Calculations on MoWSe6 (space group Amm2) with LDA (remark: doubtful: it includes the strain energy of another functional's geometry) yield an excess enthalpy over a mechanical mixture of Cmcm MoSe3 and Cmcm WSe3 of 1.013 meV per atom.

With r²SCAN+D3(BJ), we obtain for a free-standing 2D crystal of Sn2TaSe6 (space group C2/m) (layer count 2) a calculated energy gap of 0.0 eV.